Computed values

[TASK] PbGe (Pmm2): DOS within ~0.2 eV of EF = 0.142 states/eV per atom
[HSE03] 4Hb-tantalum(IV) sulfide, (11-20) biaxial strain, ε = -1.5%: DOS within ~0.4 eV of EF = 0.449 states/eV per atom